Simulation summary

Calculations on Co1 O6 P2 [No. 15] with r2SCAN+U yield a stiffness coefficient c44 of 61.6 GPa, a stiffness coefficient c55 of 39.2 GPa, a stiffness coefficient c66 of 40.9 GPa, a stiffness coefficient c15 of 3.9 GPa, a stiffness coefficient c25 of -4.2 GPa and a stiffness coefficient c35 of 2.3 GPa.